Crystal; Space group; Method; Result
LiAu; R-3m; PBE; "cell parameter a 2.949 Å; lattice constant c 12.93 Å; crystallographic density Dx 10.43 g/cm³; average nearest-neighbor distance ⟨dNN⟩ 2.747 Å"
O1-NiO2; -; PBE+D3(BJ); wavenumber of the lowest-lying optical phonon at the Brillouin zone centre (negative if imaginary) 481.1 cm⁻¹